{"compound": "slab model of the orthorhombic Pca21 ZrO2 (001) surface (free-standing, 6 cation layers)", "system": "polar axis c, 1×2 cell, with 2 × (OH⁻ added on the positive face and H⁺ added on the negative face), doped with 1 Si for Zr per 53 Å² cell, dopants in the middle layers", "method": "r2SCAN on r2SCAN+rVV10 geometries", "remark": "not checked against measurements", "energy to dissolve Si, consuming low cristobalite and producing monoclinic ZrO2 [eV per Si]": 1.203}